Computed values

Formula & Space group & System & measured & Functional & Remark & Result \\
\hline
Al$_2$Ga$_3$N$_2$As$_3$ & Cm & point defect $\mathrm{Pb_{Al}}$ (next to 2 N), substituted fraction x = 1/8 & - & DFT (PBEsol) & doubtful & substitutional energy 1.96 eV \\
zircon VScO$_4$ (110) surface & - & 7.2-Å-thick slab & - & BLYP & doubtful: it includes the strain energy of another functional's geometry & γ$_{surf}$ 0.57 J m⁻² \\
zirconium tantalum aluminum carbide (ZrTa$_2$AlC$_2$) & P6$_3$/mmc & point defect $\mathrm{Nb_{Zr}}$, substituted fraction x = 1/8 & - & DFT-LDA & doubtful: it includes the strain energy of another functional's geometry & substitutional energy 0.61 eV \\
BaCF & C2/m & point defect $\mathrm{B_{C}}$, substituted fraction x = 1/8 & - & PET-OMat-S+D3(BJ) (machine-learned potential) & - & substitutional energy 2.28 eV \\
α-quartz GeO2 & P3221 & - & band gap 6.6 eV (hexagonal, quartz type) & HSE06 hybrid DFT & - & calculated electronic band gap 5.54 eV \\
V-W-Ir compound V$_4$WIr$_5$ & P4/mmm & (110) face, 7.7-Å-thick slab & - & PET-MAD-S 1.6 (machine-learned potential) & - & γ$_{surf}$ 3.26 J m⁻² \\
TiSn3SSe7 & P3m1 & - & - & HSE06 hybrid DFT & - & calculated maximum gap around the Fermi energy 0.788 eV; calculated electronic gap between occupied and empty levels 0.788 eV \\
potassium vanadium bromide (K$_2$VBr$_6$) & C2/m & (001) face, 11.8-Å-thick slab & - & HISS & - & net magnetization 0.11 μB/atom \\